magnesium germanium nitride (space group P3m1), +0.8% isotropic strain within the (0001) plane; PBEsol; lattice strain perpendicular to the (0001) planes -0.389 %